First-principles data

We ran DFT-HSE06 on Sc₄ZrN₅ (space group I4/m, tetragonal) (+1% biaxial strain in the (100) plane) and found that its calculated E_gap is 0.00 eV.
When dizirconium silicide (Zr₂Si) (space group P6̄2m, hexagonal) is calculated with LDA (VWN) (remark: doubtful: it includes the strain energy of another functional's geometry), the ΔE (vs. P4/nmm phase) is -36.72 meV atom⁻¹.
When Hf₄GaO₈ (space group F4̄3m, cubic) (-1.5% biaxial strain in the (001) plane, other dimensions held) is calculated with BLYP, the near-Fermi-level density of states (DOS, window half-width ≈ 0.4 eV) is 0.224 states/eV per atom.
When MoRuGe (space group P-6m2) is calculated with OFR2, the formation enthalpy is -0.13 eV per atom.
We ran PET-OMat-S (machine-learned potential) on wurtzite magnesium monosulfide (space group P6₃mc, hexagonal) and found that its stiffness matrix element C44 is 18.28 GPa, its Poisson's ratio (Hill) is 0.354, its polycrystalline longitudinal sound velocity is 6.226 km/s, its polycrystalline transverse sound velocity is 2.958 km/s and its Debye temperature derived from elastic moduli is 347.9 K.
When BaTiS4 (space group C2/c) is calculated with DFT-r2SCAN, the calculated E_gap is 1.62 eV.
When TaMoCo₆ (space group P6̄m2, hexagonal) is calculated with DFT-r2SCAN, the formation enthalpy is 0.03 eV per atom.
When indium monoarsenide (InAs) (space group Fm3̄m, cubic) (on the lattice of InSb) is calculated with HSEsol, the calculated E_gap is 0.00 eV. Measurements on unstrained InAs (zincblende, F-43m) find a band gap of 0.35 eV (300 K).
We ran rev-vdW-DF2 on CdSb₂S₄ (space group R3̄m, rhombohedral) and found that its calculated Eg^dir is 0.472 eV.
We ran DFT-PBEsol on Ga₂Al₂NAs₃ (space group P4̄m2, tetragonal) (+1.5% biaxial strain in the (001) plane) and found that its onset of the high-absorption region (α ≥ 10/μm) is 1.448 eV, its reflectivity R(λ = 589 nm) is 31.80 %, its refractive index at 589 nm is 3.406, its imaginary refractive index (589 nm) is 0.750, its refractive index at 193 nm is 1.297 and its imaginary refractive index (193 nm) is 2.599.
When Ti2RuNiBi2 (space group I-42d) is calculated with r2SCAN+SOC, the average volume per atom is 19.3 Å3/atom.
We ran vdW-DF-C09 on OsS₂Cl₁₂ (space group C2/m, monoclinic) (remark: doubtful: it includes the strain energy of another functional's geometry) and found that its formation enthalpy is -0.75 eV per atom.
When MgZn₅S₃Te₃ (space group P3m1, trigonal) is calculated with DFT-r2SCAN, the average volume per atom is 24.6 Å3/atom.
When Co₆PdPt₃Ni₄ (space group P1, triclinic) is calculated with DFT-r2SCAN, the average volume per atom is 12.1 Å3/atom.
When Zr2HfRh3 (space group Immm) is calculated with DFT-PBEsol, the formation enthalpy is -0.85 eV per atom.
We ran GLLB-SC on Hf₂RuPdAs₂ (space group I4̄2d, tetragonal) and found that its calculated Eg^dir is 0.372 eV.
We ran SevenNet-l3i5 (machine-learned potential) on HfNb₂Si₃Ge₃ (space group C2, monoclinic) (remark: without LO-TO splitting) and found that its highest-frequency Γ mode without LO–TO splitting is 368 1/cm.
When Li₂HgGeS₃Se (space group Cc, monoclinic) is calculated with DFT-r2SCAN (remark: doubtful), the harmonic mean of the directional hole effective masses is 0.519 mₑ.
We ran r2SCAN+D3(BJ) on WMo₂NbSe₈ (space group P3m1, trigonal) and found that its softest optical mode frequency at q = 0 (negative if unstable) is 16.15 1/cm.
When NpGa₃ (space group P4/mmm, tetragonal) is calculated with BEEF-vdW (remark: not the ground state), the net magnetic moment μ is 0.00 μB/atom.
We ran DFT-PBEsol on copper(I) tetracyanoborate (CuBC₄N₄) (space group P4̄3m, cubic) and found that its formation enthalpy is 0.26 eV per atom.
When lead monoselenide (PbSe) (space group Amm2, orthorhombic) (on the lattice of PbS) is calculated with DFT-r2SCAN, the mean nearest-neighbour (NN) spacing is 2.834 Å and the d_avg (Se site to first-shell neighbours) is 2.971 Å.
When HfZrPt₁₂In₂ (space group I4/mmm, tetragonal) (+1.5% biaxial strain in the (110) plane) is calculated with DFT-HSE06, the average volume per atom is 16.2 Å3/atom.
We ran rev-vdW-DF2 on Pt3Se2 (space group R32) and found that its near-Fermi-level density of states (DOS, window half-width ≈ 0.2 eV) is 0.393 states/eV per atom, its isotropic shear modulus μ (Hill approximation) is 20.28 GPa, its aggregate Young's modulus Y (VRH) is 57.76 GPa, its stiffness matrix element C11 is 187.4 GPa, its stiffness matrix element C12 is 122.6 GPa and its stiffness matrix element C13 is 80.40 GPa.
We ran evGW0@r2SCAN on CdSn2ZnO4 (space group Imm2) (on the lattice of MgSn2ZnO4) and found that its calculated E_gap is 1.75 eV.
We ran DFT-r2SCAN on Au₂AlFeO₄ (space group R3̄m, rhombohedral) and found that its ρ is 9.582 g/cm^3, its mean nearest-neighbour (NN) spacing is 2.001 Å, its unit cell dimension a is 2.965 Å, its unit-cell parameter c is 36.94 Å and its mean Fe-site bond distance (CN = 6) is 2.017 Å.
We ran DFT-HSE06 on BaGe₃Te₄ (space group Pm, monoclinic) (+1.5% biaxial strain in the (100) plane) and found that its calculated Eg^dir is 0.899 eV.
We ran DFT-r2SCAN on Pt₂Co₂GeSi₃ (space group Pm, monoclinic) and found that its ρ is 10.21 g/cm^3, its mean nearest-neighbour (NN) spacing is 2.321 Å, its unit cell dimension a is 5.315 Å, its cell length b is 3.413 Å, its unit-cell parameter c is 5.958 Å and its conventional unit cell angle β is 90.14 degrees.
We ran PET-OMAD-S (machine-learned potential) on BaYPd₄ (space group F4̄3m, cubic) (remark: without LO-TO splitting) and found that its highest-frequency Γ mode without LO–TO splitting is 230 1/cm.
We ran DFT (LDA) on LaYCN₂O₂ (space group P3m1, trigonal) and found that its calculated E_gap is 3.64 eV.
When NbVB2 (space group P-1) is calculated with PET-OMat-S (machine-learned potential), the polycrystalline transverse sound velocity is 5.450 km/s and the Debye temperature derived from elastic moduli is 819.0 K.
We ran DFT (LDA) on Pb₂ZnS₃ (space group Immm, orthorhombic) (remark: without LO-TO splitting) and found that its highest-frequency Γ mode without LO–TO splitting is 253 1/cm.